formula  space group  system  functional  remark  result
InP  F$\bar{4}$3m  one-dimensional strain normal to (100), laterally clamped  DFT (r2SCAN)  -  volume change at 18% tensile strain 18.0 %; volume change at 21% tensile strain 21.0 %; volume change at 24% tensile strain 24.0 %; volume change at 27% tensile strain 27.0 %; volume change at 30% tensile strain 30.0 %; volume change at 33% tensile strain 33.0 %
a-SiO$_2$ with an OH site density of 4.1 sites/nm²  -  reaction [C5H9O2]* + Mo(CO)6 → [C5H9O2]Mo(CO)5* + CO at a full inhibitor layer of pivalic acid (bound by tBuCOOH + OH* → C5H9O2* + H2O; 2.8 per nm²), 1.45 nm² periodic slab, gas held at 10 Pa  transition-state theory on r²SCAN+rVV10  not checked against measurements; one patch of a glass that a learned potential made; the slab has a lower form; with estimated vibrations  Arrhenius activation energy for reaction from the adsorbed state (250 °C) 1.45 eV; log10 of the frequency factor for reaction of the adsorbed molecule in s⁻¹ at 250 °C 12.7; log10(k/s⁻¹) from the adsorbed state at 250 °C -1.3; log10 of the backward rate constant (s⁻¹) at 250 °C 9.0; log10 of the reactive sticking coefficient at 250 °C -13.5
amorphous In-Ga-Zn oxide (In:Ga:Zn = 2:1:1)  -  O atom (bonded to 3 In and 1 Ga; 3.65 Å from the defect) at an O vacancy holding one H (charge +1; as H on metal; the missing O was bonded to 2 In and 1 Ga; nearest metals In at 2.1 Å, In at 2.1 Å, Ga at 2.8 Å, Zn at 3.7 Å and Ga at 3.9 Å)  HSE06 on r²SCAN geometries  such values missed their lab check; a learned potential made the glass; includes a lasting rearrangement of the glass  C_Q(¹⁷O) 3.52 MHz
the reaction Ta(CH3)2(NH3)Cl2* → Ta(CH3)(NH3)Cl2* + CH3* on N-terminated ε-TaN(10-11)  -  -  harmonic transition-state theory on RPBE//rev-vdW-DF2  -  log10 of the rate constant of the forward reaction in s⁻¹ at 200 °C 7.0; log10 of the rate constant of the forward reaction in s⁻¹ at 300 °C 7.9; log10 of the rate constant of the forward reaction in s⁻¹ at 400 °C 8.6; 300 °C reverse rate constant per site at unit coverages, log10(k/s⁻¹) 2.5
reaction MoF5* + BH2* → MoF4* + BH2F* on Mo(110) precovered with 23.2 B per nm²  -  1.12 nm² surface supercell  optB88-vdW//rev-vdW-DF2  the same calculation in rev-vdW-DF2 missed its lab check on clean surfaces' barriers; the clean surface's value is doubtful; the barrier may be too low, as DFT didn't follow the whole path; only an estimate, as no saddle converged; further bonds break past the saddle  change in transition-state energy from the clean surface, with both energies relative to the gas 2.65 eV
beta-Ga$_2$O$_3$  C2/m  lithium at the gallium position (Li$_{\mathrm{Ga}}$), tetrahedrally coordinated Ga site, charge state -2, free-carrier scattering neglected, defect concentration 1 × 10²⁰ cm⁻³  r²SCAN + T-matrix and Boltzmann transport  this method missed its lab check on dopants that give free carriers; the defect's scattering is probably a little low; the change in the bonds probably reaches beyond the atoms calculated  mean phonon-defect scattering rate τ⁻¹ at a frequency of 1.5 THz 1.3 ns⁻¹; mean phonon-defect scattering rate τ⁻¹ at a frequency of 2 THz 3.9 ns⁻¹; mean phonon-defect scattering rate τ⁻¹ at a frequency of 3 THz 16 ns⁻¹; mean phonon-defect scattering rate τ⁻¹ at a frequency of 4 THz 61 ns⁻¹; mean phonon-defect scattering rate τ⁻¹ at a frequency of 6 THz 100 ns⁻¹
gas-phase dissociative ionization e⁻ + HfCl2(OMe) → HfCl(OMe) + Cl⁺ + 2 e⁻  -  -  PBE0-D3(BJ)//ωB97X-D3(BJ)  not checked against measurements; the spin-orbit correction may lower a closed shell slightly too much  thermochemical threshold at 0 K 18.25 eV
NiSi2  Fm-3m  randomly placed interstitial N atoms, 12.1 per 100 lattice sites, atoms at rest, averaged over directions  LDA + Kubo-Greenwood on PBEsol geometries  not checked against measurements; not fully relaxed  residual electrical resistivity 201 micro-ohm cm; concentration-normalised residual resistivity of the defects 17 μΩ cm per % of sites
electron-impact ion-pair formation of P⁺ and I⁻ from gas-phase PI  -  -  CCSD(T)//ωB97X-D3(BJ)  not checked against measurements  thermochemical threshold at 0 K 9.56 eV
outward diffusion of O at the Al-terminated γ-TiAl(110) surface  -  indices of the four-atom cell, 1.5 O atoms/nm², from its most stable site 2.15 to 5 Å deep to that up to 2.15 Å deep  r²SCAN+rVV10 on rescaled rev-vdW-DF2 geometries  not checked against measurements; the slab may have a lower magnetic state  overall electronic energy barrier (w/o ZPVE) 1.30 eV
non-crystalline In-Ga oxide of metal composition In:Ga = 1:5  -  Ga atom (bonded to 4 O at 1.81 to 1.87 Å), sample 1, generated by quenching, no defect introduced  r²SCAN with semicore states  such values missed their lab check; a learned potential made the glass  nuclear quadrupole coupling constant C_Q of ⁷¹Ga -16.3 MHz
2H-WS$_2$  P6$_3$/mmc  aluminum at the tungsten position (Al$_{\mathrm{W}}$)  DD-RSH-CAM  a lower state may be missing; this method missed its lab check  upper limit of the stable charge-state range 0.00 e
gas-phase reaction Zr(NMe2)3(OiPr) → Zr(NMe2)3(OH) + propene  -  -  transition-state theory on ωB97M(2)//PBE0-D3(BJ)  not checked against measurements  lg(k∞/s⁻¹) at T = 200 °C -16.8; lg(k∞/s⁻¹) at T = 300 °C -11.5; lg(k∞/s⁻¹) at T = 400 °C -7.7
gas-phase ion-pair formation e⁻ + EtCp → C7H8⁺ (SMILES CCC1=CC=C[C]1) + H⁻ + e⁻  -  parent molecule: ethylcyclopentadienyl radical  B2GP-PLYP-D3(BJ)//ωB97X-D3(BJ)  not checked against measurements; a ground state's spin is unsure  thermochemical threshold at 0 K 12.25 eV
fragmentation of a free InS molecule into the In⁻ anion and atomic sulfur upon electron capture  -  -  PBE0-D3(BJ)//ωB97X-D3(BJ)  not checked against measurements; an atom's spin-orbit lowering may be too small  thermochemical threshold at 0 K 2.71 eV
gas-phase dissociation W(NtBu)2(NMe2)2 → W(NtBu)(NMe2)2 + NtBu  -  -  ωB97M-V//ωB97X-D3(BJ)  not checked against measurements  bond dissociation energy (BDE) at 0 K 5.30 eV
baddeleyite-type HfO$_2$  -  interstitial hydrogen (H$_{\mathrm{i}}$), charge -1, C1 symmetry, local vibrational mode: the highest of 3  DFT (r2SCAN)  -  change in harmonic wavenumber upon deuteration at the defect's H site -436.7 cm-1; harmonic frequency ratio r = ω(H)/ω(D) for deuterium substitution of the defect's hydrogen 1.397
amorphous In-Ga-Zn oxide (In:Ga:Zn = 2:2:1)  -  Ga atom (bonded to 4 O; 2.69 Å from the defect) at interstitial H (charge -1; as H on metal; nearest metals In at 1.8 Å, Ga at 2.7 Å, In at 2.9 Å, Ga at 3.3 Å and Ga at 3.7 Å)  DFT (r2SCAN)  such values missed their lab check; a learned potential made the glass; usually not the lowest form at this charge; includes a lasting rearrangement of the glass  nuclear quadrupole coupling constant C_Q of ⁷¹Ga 16.1 MHz; electric field gradient asymmetry parameter 0.34
neutral S atom interacting with a neutral Au atom in vacuum  -  collision: head-on, energy: CM frame, electronic state: lowest found  scalar-relativistic Hartree-Fock  not checked against measurements  apsis of the collision at 1 eV 1.857 Å; apsis of the collision at 3 eV 1.754 Å; apsis of the collision at 10 eV 1.556 Å; apsis of the collision at 30 eV 1.331 Å; apsis of the collision at 100 eV 1.066 Å; apsis of the collision at 300 eV 0.838 Å
anatase TiO$_2$ supercell of 8 formula units with 4 Ga and 4 Ta substituting for Ti  -  space group P2/c, lowest-energy configuration sampled, fully relaxed at zero pressure, a ≤ b in the parent anatase frame, single domain, strain held fixed, 0 K  DFT (PBEsol)  the same calculation in r2SCAN+rVV10 missed its lab check  secant permittivity along b between ±1 MV/cm 15.5; field-induced polarization along b at 1 MV/cm 1.28 μC/cm2; ESD at 1 MV/cm along b 0.64 J/cm³
interstitial hydrogen in amorphous indium gallium zinc oxide (In:Ga:Zn = 3:1:1)  -  N = 168 atoms, sample 7, E$_F$ − E$_{CBM}$ = 0, with respect to ½H$_2$  HSE06 (relaxed in HSE06)  a learned potential made the glass; not checked against measurements  formation energy E^f[X^q] of the lowest-energy site, q = +1 -1.41 eV; formation energy at the most stable site in charge state -1 (hydride only at charge -1) 0.85 eV; E$_{form}$ at the most stable site (OH beside 2 trapped e⁻, q = -1) 0.13 eV
gaseous MgEt  -  name: ethylmagnesium  ωB97M-V//ωB97X-D3(BJ)  not checked against measurements  EA_adiab 0.86 eV
gas-phase reaction MoH6 → MoH5 + H  -  -  r²SCAN-D4//PBE0-D3(BJ)  not checked against measurements  DH_298 (bond dissociation enthalpy) 253.8 kJ/mol
hydroxylated (0001) slab of wurtzite ZnO (bridging OH: 5.6 nm⁻²)  -  surface Zn atom (bonded to 3 O, and to O of the adsorbate; 1.4 Å below the adsorbate-free surface's top heavy atom; one of 3 alike) beside the adsorbed product of the step OH* + MeSO3H → O3SMe* + H2O, areal coverage of 0.92 per square nanometer  HSE06 ΔSCF on r²SCAN+rVV10 geometries  its lab check passed, but had no case like this; the slab has an unscreened polarization field; the slab's own field lowers the top's lines by roughly 0.2 eV against the substrate's; its calibration, in a metal, may not carry over; the product may have lower forms  Zn 2p3/2 core-level binding energy (CLBE, from the surface's pre-adsorption vacuum level, aligned to one measured peak) 1024.80 eV
F-terminated amorphous Al$_2$O$_3$ (7.2 F nm⁻²)  -  surface Al atom (bonded to F and 3 O; 1.6 Å below the adsorbate-free surface's top heavy atom) beside intact adsorbed HCl, areal coverage of 0.90 per square nanometer  r²SCAN+rVV10  one small patch, and a learned potential made the glass; the surface is metastable, as it has a lower form; a bond of the surface opens  interatomic distance between bonded Al and F atoms 1.65 Å; shortest Al–O bond length 1.76 Å; longest Al–O bond length 1.86 Å
the reaction AlH(CH3)2Br* → AlH(CH3)2* + Br* on Al-terminated Al3Ti(110)  -  -  optB88-vdW//rev-vdW-DF2  this method puts whole depositions too far uphill  ΔE$_r$ (each adsorbed species calculated separately) 0.05 eV
Mg_Rh in Rh(110) (site depth 1.2 Å)  -  -  rev-vdW-DF2  this method missed its lab check on pure metals  substitution energy of Mg for Rh relative to bulk Mg and bulk Rh -1.02 eV; segregation energy E$_{seg}$ with respect to the same type of site at a depth of 5.2 Å (negative if this site is favoured) -0.23 eV
InGaZnO$_4$  P2/m  sulfur at the oxygen position (S$_{\mathrm{O}}$), with an ordered cation distribution, O site with local environment 1 Ga + 3 In, mean neighbour distance 2.15 Å, net spin moment 1 μB when the charge is +1 and 0 μB when it is 0, in a metastable geometry when it is +1  DD-r²SCAN  one charge is never the lowest (negative U)  (1+/0) charge transition level above the VBM 0.99 eV; (1+/0) charge transition level below the CBM 3.10 eV
gas-phase reaction Al(NH2)2(NMe2) → Al(NH2)2 + NMe2  -  -  a collision-limit estimate on CCSD(T)//PBE0-D3(BJ)  not checked against measurements  log₁₀ of the upper-bound high-pressure-limit rate coefficient in s⁻¹ at 200 °C -23.7; log₁₀ of the upper-bound high-pressure-limit rate coefficient in s⁻¹ at 300 °C -16.2; log₁₀ of the upper-bound high-pressure-limit rate coefficient in s⁻¹ at 400 °C -11.0
the gas-phase reaction SiCl3(OiPr) → SiCl3(OH) + propene  -  -  transition-state theory on CCSD(T)//PBE0-D3(BJ)  not checked against measurements  lg(k∞/s⁻¹) at T = 200 °C -11.8; lg(k∞/s⁻¹) at T = 300 °C -7.3; lg(k∞/s⁻¹) at T = 400 °C -4.1
aqueous species Fe(CN)$_2$(H$_2$O)$_4$⁺  -  octahedral, sextet, ligand bound by 2 C; ligand, in any protonation state: cyanide  ωB97M-V/SMD//B3LYP-D4 with no outer waters  -  E$_{HOMO}$ -10.921 eV; energy of the lowest unoccupied molecular orbital (which may be diffuse) -2.250 eV; implicit solvation energy -450.0 kJ/mol; μ about the COM 18.59 D
bixbyite In2O3  Ia-3  Si on In's site, charge +1, S6 symmetry, local vibrational mode: the 3rd highest of 3 found about its light atoms, mostly of atoms other than the defect's Si, 2-fold degenerate, in a phonon gap  HSE06 at r²SCAN's lattice  its lab check passed, but had no case like this; further local modes may be missing; may lie within the host's longitudinal optical band  harmonic frequency 262 cm-1